First-principles data

Mg₂Pb₃S₅ [R3̄m], +2% uniaxial strain along [1-100]; GGA-PBEsol; calculated E_gap: 0.24 eV